First-principles data

Crystal; Symmetry; Case; Method; Result
CsCl-type LuHg; -; geometry optimized at the r²SCAN level; DFT-PBEsol; product ρλ of resistivity and mean free path (constant mean free path) 12.0 ×10⁻¹⁶ Ω m²
tungsten digermanide; Pnma; r2SCAN-relaxed structure, b < a < c; LAK; "product ρλ of resistivity and mean free path (constant mean free path, along a) 95.5 ×10⁻¹⁶ Ω m²; product ρλ of resistivity and mean free path (constant mean free path, along b) 65.4 ×10⁻¹⁶ Ω m²; product ρλ of resistivity and mean free path (constant mean free path, along c) 87.2 ×10⁻¹⁶ Ω m²; product ρλ of resistivity and mean free path (constant mean free path, from the conductivity's mean over directions) 80.6 ×10⁻¹⁶ Ω m²"